Calculated properties

* MgZrAl [P-62m], (10-10) surface, 6.8 Å film: r2SCAN+rVV10 computed E_gap 0.0 eV
* As2PtRb2(100) [#63], thickness t = 9.9 Å: HLE16 work function Φ 2.7 eV
* InLa2Zn [#123]: vdW-DF electronic DOS in a window of about ±0.4 eV centered on the Fermi energy 0.902 states/eV per atom
* CdCoOS [#129]: PBEsol net magnetic moment μ 0.2 μB/atom
* CrFePt6 [#123]: r2SCAN cell length a 5.506 Å, c 3.904 Å, theoretical density 17.93 g/cm^3, average nearest-neighbor distance ⟨dNN⟩ 2.745 Å, mean nearest-neighbour (NN) distance of platinum for a coordination number of 12 2.756 Å
* AgGaSe2 (silver gallium selenide) [#115]: PBEsol computed E_gap 0.0 eV; vs experiment: AgGaSe2 (I-42d): band gap 1.83 eV
* SnTi3, (110) slab, roughly 10 Å in thickness, outermost Sn sites occupied by Pb: PBEsol+DMFT maximum long-time d-shell magnetic moment in the paramagnetic phase 0.731 μ_B, largest instantaneous d-electron local moment 1.802 μ_B, mass enhancement factor 1.462
* Ir4Zr3 [#148], Mn_{Ir} center (14-fold site), on 1 of 16 sublattice sites: r2SCAN electronic DOS in a window of about ±0.4 eV centered on the Fermi energy 0.584 states/eV per atom, spin polarization near EF 1.23 %, net spin magnetization integrated over the cell 5.887 μ_B, largest atomic spin magnetic moment 4.098 μ_B
* Al2N2TaTi3 [#156]: HSE12 electronic DOS in a window of about ±0.4 eV centered on the Fermi energy 0.296 states/eV per atom
* OSc3 [#167]: LDA electronic DOS in a window of about ±0.2 eV centered on the Fermi energy 1.143 states/eV per atom
* perovskite CrInO3(001), thickness t = 7.7 Å: HISS (remark: not the ground state) computed E_gap 3.4 eV
* ZnMoO4 [P2/c], Cu substituting for Zn, 1 in 4: LDA net spin magnetization integrated over the cell 1 μ_B, largest atomic spin magnetic moment 0.609 μ_B